{"formula": "amorphous InGaZnO4 (cooled at 270 K/ps)", "case": "O atom (neighbours Ga at 1.82 Å (which has 4 O), Zn at 1.92 Å (4 O), In at 2.06 Å (6 O); 2.37 Å from the defect) at interstitial H (charge 0; as H on metal; nearest metals Zn at 1.7 Å, Ga at 2.4 Å, Zn at 2.5 Å, Ga at 2.8 Å and In at 3.0 Å)", "xc": "LAK on r²SCAN geometries", "remark": "a learned potential made the glass; the structure isn't a minimum in HSE06; this form is never the stable one in HSE06", "s contribution to the local spin moment in the PAW sphere [electrons]": 0.005, "p-projected spin density integrated over the atomic PAW sphere [electrons]": 0.146}